Simulation summary

With DFT-r2SCAN, we obtain for a Zn atom (neighbours O at 1.95, 1.96 and 1.97 Å; nearest metal Ga at 2.68 Å; 4.86 Å from the defect) at an O vacancy holding one H (charge 0; as H on metal; the missing O was bonded to 1 Ga and 2 Zn; nearest metals Zn at 1.8 Å, Zn at 2.1 Å, Zn at 2.7 Å, Ga at 2.7 Å and Zn at 2.8 Å) in amorphous GaZnO_x (Ga/Zn = 1/5) (remark: not checked against measurements; a learned potential made the glass; the isotropic part lacks core polarization; this form is never the stable one in HSE06) an isotropic ⁶⁷Zn hyperfine coupling constant of 259 MHz, a smallest-magnitude principal value of the ⁶⁷Zn hyperfine tensor of 249 MHz, a principal ⁶⁷Zn HFCC (middle in magnitude) of 250 MHz and a principal ⁶⁷Zn HFCC (largest in magnitude) of 279 MHz.
With HSE06 on r2SCAN geometries, we obtain for a Zn atom (neighbours O at 1.91, 1.93 and 2.01 Å; nearest metal Zn at 2.90 Å; 2.15 Å from the defect) at an O vacancy with one H 3.5 Å away (charge 0; as H on metal; the missing O was bonded to 1 In, 1 Ga and 2 Zn; the metals nearest to the vacant site are Zn at 1.6 Å, Ga at 2.1 Å, Zn at 2.2 Å, Zn at 2.2 Å and Zn at 3.6 Å) in glassy InGaZnO4 (remark: not checked against measurements; a learned potential made the glass; the isotropic part lacks core polarization; this form is never the stable one in HSE06) an isotropic ⁶⁷Zn hyperfine coupling constant of 17.2 MHz, a smallest-magnitude principal value of the ⁶⁷Zn hyperfine tensor of 14.3 MHz, a principal ⁶⁷Zn HFCC (middle in magnitude) of 15.3 MHz and a principal ⁶⁷Zn HFCC (largest in magnitude) of 22.0 MHz.
With DFT-r2SCAN, we obtain for a Zn atom (neighbours O at 1.87, 1.99, 2.02 and 2.03 Å; nearest metal Zn at 2.95 Å; 4.84 Å from the defect) at an O vacancy with one H 3.1 Å away (charge 0; as H on metal; the missing O was bonded to 2 Ga and 1 Zn; the metals nearest to the vacant site are In at 1.9 Å, Zn at 2.2 Å, Ga at 2.7 Å, In at 3.0 Å and Ga at 3.1 Å) in amorphous In-Ga-Zn-O (In:Ga:Zn = 1:1:2) (remark: not checked against measurements; a learned potential made the glass; it may ionize in a larger cell; the isotropic part lacks core polarization; this form is never the stable one in HSE06) an isotropic ⁶⁷Zn hyperfine coupling constant of 16.8 MHz, a smallest-magnitude principal value of the ⁶⁷Zn hyperfine tensor of 15.5 MHz, a principal ⁶⁷Zn HFCC (middle in magnitude) of 16.1 MHz and a principal ⁶⁷Zn HFCC (largest in magnitude) of 18.9 MHz.
Calculations on a Zn atom (neighbours O at 1.94, 1.94, 1.96 and 2.06 Å; nearest metal Ga at 2.91 Å; 4.58 Å from the defect) at an O vacancy holding one H (charge 0; as H on metal; the missing O was bonded to 1 Ga and 3 Zn; nearest metals Zn at 1.9 Å, Zn at 2.1 Å, Ga at 2.1 Å, Zn at 3.0 Å and Ga at 3.3 Å) in amorphous Ga-Zn oxide (Ga:Zn = 1:1) with DFT-r2SCAN (remark: not checked against measurements; a learned potential made the glass; the structure isn't a minimum in HSE06; it may ionize in a larger cell; the isotropic part lacks core polarization; this form is never the stable one in HSE06) yield an isotropic ⁶⁷Zn hyperfine coupling constant of 37.2 MHz, a smallest-magnitude principal value of the ⁶⁷Zn hyperfine tensor of 36.7 MHz, a principal ⁶⁷Zn HFCC (middle in magnitude) of 37.3 MHz and a principal ⁶⁷Zn HFCC (largest in magnitude) of 37.7 MHz.